Cl at the Σ3 (112)[1-10] symmetric tilt grain boundary in fcc Ir, substituting for Ir, 1.38 solute atoms per nm² by DFT-r2SCAN => minimum Cl–Ir separation 2.32 Å, Q_Bader of solute Cl -0.31 e, additional expansion perpendicular to the boundary plane vs. the clean boundary 0.03 Å